DFT results

Task: estimate the r²SCAN0 result for C5H10N2O7P2 [P-1, No. 2] (at 4 GPa).
Answer: theoretical E_g^dir 7.212 eV

Q: What does DFT (LDA) give for Fe3B2 [P4/mbm, No. 127] (at 1.5 GPa)?
A: The average DOS within approximately ±0.2 eV of the Fermi level is 0.867 states/eV per atom, the spin polarization around the Fermi energy is -27.25 % and the highest spin moment of any atom is 1.720 μ_B.

Q: What does hybrid DFT (HSE06) give for SrSiO3 [Pm-3m] (-1% biaxial strain in the (001) plane)?
A: The mass density is 5.636 g/cm3, the ⟨d_NN⟩ is 1.965 angstrom, the shortest Si–neighbor distance in the first coordination shell is 1.808 angstrom, the longest Si–X distance (X = first-shell neighbor) is 1.844 angstrom and the out-of-plane strain ε_⊥ for the (001) orientation is 0.972 %.
Experiment gives unstrained SrSiO3 (hexagonal SrSiO3) a density of 3.65 g/cm³ (single crystal).

Task: estimate the HISS result for MnFeRhGe [F-43m] (-0.8% biaxial strain in the (111) plane) (remark: doubtful: the run may have ended in a false, metastable or unconverged electronic or spin state).
Answer: average DOS within approximately ±0.2 eV of the Fermi level 0.424 states/eV per atom, spin polarization around the Fermi energy -41.22 % and highest spin moment of any atom 3.940 μ_B

Q: What does DFT (r2SCAN) give for ordered CdS0.2Se0.2Te0.6 [R3m, No. 160] (on the lattice of Hg5SSeTe3)?
A: The ⟨d_NN⟩ is 2.711 angstrom and the mean distance between the cadmium site and the 4 closest atoms is 2.766 angstrom.

Q: What does DFT (r2SCAN) give for Ag4Ru5 [I4/mmm]?
A: The average DOS within approximately ±0.2 eV of the Fermi level is 0.861 states/eV per atom.

Task: estimate the vdW-DF2 result for Y3PS2 [C2/m] (C2/m order).
Answer: theoretical energy band gap 0.00 eV

Q: What does DFT (r2SCAN) give for Pd4Ni3Sn2 [C2/m]?
A: The theoretical energy band gap is 0.00 eV.